First-principles data

Compound	Symmetry	Method	Result
CaNi2In	Pmma	DFT (r2SCAN)	Re(ε) at 633 nm -6.7; ε″(633 nm) 17
HfTiMoCo	P4mm	DFT (r2SCAN)	stiffness matrix element C11 235 GPa; stiffness matrix element C12 139 GPa; stiffness matrix element C13 102 GPa; stiffness matrix element C33 277 GPa; stiffness matrix element C44 54.4 GPa; stiffness matrix element C66 65.1 GPa
tetragonal Sr5ZrTi4O15	P4/mmm	DFT (r2SCAN)	me* 0.70 m₀
Hf2InC MAX phase	P63/mmc	DFT (r2SCAN)	reflectance at 450 nm 49 %; reflectance at 550 nm 48 %; reflectance at 633 nm 50 %; reflectance at 650 nm 50 %
monoclinic Y4SiSeS2	P2/m	DFT (r2SCAN)	plasma energy 4.28 eV; Fermi velocity vF (rms) 7.10 ×10⁵ m/s; ρ·λ 19.9 ×10⁻¹⁶ Ω m²; minimum plasma frequency 3.87 eV; maximum plasma frequency 4.71 eV; figure of merit ρλ along the optimal transport axis 17.4 ×10⁻¹⁶ Ω m²
orthorhombic Rb3CdSn4	Pmmn	DFT (r2SCAN)	atomic volume 40.7 Å³ per atom
orthorhombic Y7Ni2Se2	Imm2	DFT (r2SCAN)	stiffness matrix element C11 117 GPa; stiffness matrix element C12 45.9 GPa; stiffness matrix element C13 44.9 GPa; stiffness matrix element C22 116 GPa; stiffness matrix element C23 38.6 GPa; stiffness matrix element C33 91.5 GPa
monoclinic Li3Pa2ZrSe6	C2/m	DFT (r2SCAN)	first-neighbor distance r(Li–Se) 2.64 Å; first-neighbor distance r(Zr–Se) 2.76 Å; first-neighbor distance r(Pa–Se) 2.91 Å
monoclinic Ca2CoScO6	P21/c	r2SCAN+U	electron effective mass along b 1.9 m₀; effective mass of electrons at an angle of 3° to the normal of the (100) plane 2.4 m₀; effective electron mass at 3° to the c direction 3.6 m₀
tetragonal La2CuGa3Al4	P-4m2	DFT (r2SCAN)	Re(ε) at 633 nm -2.0; ε″(633 nm) 28
cubic Pt2In2O7	Fd-3m	DFT (r2SCAN)	DOS effective mass md* of the conduction band 1.1 m₀; effective density of states in the conduction band at 300 K 2.8e+19 per cm³; energy separation to the next conduction band 0.00 eV; mh 2.9 m₀; valence-band density-of-states effective mass 5.4 m₀; effective density of states in the valence band at 300 K 3.2e+20 per cm³
orthorhombic Sr2GaSi	Amm2	DFT (r2SCAN)	computed band gap 0.00 eV